Q: What does DFT (PBEsol) give for AlZr₃ (0001) in P6₃/mmc, hexagonal (thickness t = 10.0 Å)?
A: The surface energy is 1.87 J/m2.

Task: estimate the PET-OMAD-S+D3(BJ) (machine-learned potential) result for Na₃Cl₂I in P3̄m1, trigonal.
Answer: lowest optical phonon at the zone centre (negative if imaginary) 68.98 cm⁻¹

Q: What does DFT (PBE) give for the (11-20) surface of AuCuSn2 in P-3m1 (6.3 Å film)?
A: The density of states within about 0.2 eV of the Fermi level is 0.542 states/eV per atom.

Task: estimate the PET-OMat-S (machine-learned potential) result for the (100) surface of In2GaP3 in I-4m2 (8.1 Å film).
Answer: surface energy 0.60 J/m2

Task: estimate the DFT (PBEsol) result for RhAgO₂ (101̄0) in P6₃/mmc, hexagonal (thickness t = 5.3 Å).
Answer: surface energy 1.12 J/m2

Q: What does DFT-LDA give for Fe₂KS₃ (110) in Cmcm, orthorhombic (thickness t = 20.0 Å) (remark: doubtful: it includes the strain energy of another functional's geometry)?
A: The surface energy is 0.27 J/m2.

Q: What does DFT-LDA give for Nb2W3Mo2 in C2/m?
A: The lattice constant a is 9.979 Å, the lattice constant b is 3.150 Å, the lattice constant c is 7.068 Å, the density is 14.03 g/cm³, the mean distance to the nearest neighbour is 2.717 Å and the β of the conventional cell is 98.25 °.

Q: What does DFT-LDA give for Al₂PAs (112̄0) in R3m, rhombohedral (thickness t = 9.9 Å) (remark: doubtful: it includes the strain energy of another functional's geometry)?
A: The surface energy is 0.97 J/m2.

Task: estimate the DFT (PBEsol) result for Sn4InSb3Se10 in Pm.
Answer: volume 27.2 Å³/atom

Task: estimate the DFT (PBE) result for a neutral Nb vacancy in NbP in I41md (36-atom cell).
Answer: mean outward shift of the defect site's first shell of neighbours -0.024 Å and largest shift of a host atom 0.063 Å

Task: estimate the MACE-MPA-0+D3(BJ) (machine-learned potential) result for monoclinic InSe in C2/m, monoclinic.
Answer: volume 26.4 Å³/atom

Q: What does DFT (r2SCAN) give for ZnMgO₂ (010) in Cmmm, orthorhombic (thickness t = 3.9 Å)?
A: The surface energy is 3.58 J/m2.

Q: What does HSE06+D3(BJ) give for zinc-blende CdO (110) (thickness t = 10.8 Å)?
A: The theoretical band gap is 1.50 eV.
In the lab, bulk CdO (Fm-3m) shows an optical gap of 2.1 eV (mostly optical data, may exceed electronic gap).

Q: What does SevenNet-l3i5 (machine-learned potential) give for WMoSi4 in Cmmm?
A: The energy of formation is -0.44 eV/atom.

Task: estimate the DFT-LDA result for a neutral S monovacancy (V_S) (5-fold site) in hexagonal CuS (sulfur-rich, 36 atoms/cell) (remark: doubtful: it includes the strain energy of another functional's geometry).
Answer: defect formation energy 3.98 eV

Q: What does DFT (r2SCAN) give for a neutral Y-on-Sc antisite in Y2ScInN4 in I-4m2 (32-atom cell)?
A: The mean outward shift of the defect site's first shell of neighbours is 0.061 Å and the largest shift of a host atom is 0.086 Å.

Q: What does r²SCAN+rVV10 give for the (001) surface of LiTiO2 in I41/amd (4.2 Å film) (remark: doubtful: it includes the strain energy of another functional's geometry)?
A: The surface energy is 1.20 J/m2.

Q: What does DFT-LDA give for Lu on the Hf site (Lu_Hf) (6-fold site) in Hf₂S₂SeTe in P3m1, trigonal (1-in-8 replacement) (remark: doubtful: it includes the strain energy of another functional's geometry)?
A: The substitution energy is -0.28 eV.

Task: estimate the DFT (PBEsol) result for a slab model of the (110) surface of SnNiCuAg (thickness of about 9 Å, with substitution of the outermost Sn by In) (remark: doubtful).
Answer: density of states within about 0.2 eV of the Fermi level 0.533 states/eV per atom

Task: estimate the PBE+D3(BJ) result for a 2D sheet of 2H-SnS₂ (2-layer stack).
Answer: electron affinity 5.26 eV
In experiments on SnS2 (P-3m1), the electron affinity is 4.24 eV.

Task: estimate the HSE06@PBE result for baddeleyite-type HfO₂ (001) (thickness t = 13.1 Å).
Answer: theoretical band gap 5.55 eV
As measured, bulk HfO2 (monoclinic, P21/c) has a band gap of 6.0 eV (approximate).

Q: What does PW91 give for Cl on the O site (Cl_O) (site 5 of 5) in ReWO₆ in Pmma, orthorhombic (1-in-24 replacement) (remark: doubtful)?
A: The density of states within about 0.4 eV of the Fermi level is 0.158 states/eV per atom.

Q: What does DFT (PBE) give for the (11-20) surface of Li2BiNbO6 in R-3 (10.3 Å film) (remark: doubtful: it includes the strain energy of another functional's geometry)?
A: The surface energy is 0.81 J/m2.

Q: What does HSE06@PBE give for a neutral O interstitial defect (Oᵢ) in ReW₂NbS₈ in Pmm2, orthorhombic (calculated in a cell of 24 atoms)?
A: The theoretical widest gap near the Fermi level is 1.037 eV and the theoretical gap between filled and empty levels is 1.037 eV.